DFT results

PBE gives the CoFe (11-20) surface (No. 166) (5.1 Å film) a magnetic moment of 2.2 μB per atom. PBE gives the neutral V_{Ba} defect in BaEuSi4 (No. 164) (24-atom cell) (remark: doubtful) a net spin moment of the cell of 27.72 μB.